DD-r2SCANH run on Ca3In3Sn2VO14 [P321] finished: calculated smallest valence-to-conduction band gap at the same k-point = 3.728 eV, 50th-percentile optical transition energy = 9.627 eV
rVV10 run on C3H9ClGe [P21/m], on the lattice of C3H9ClSi finished: calculated smallest valence-to-conduction band gap at the same k-point = 5.113 eV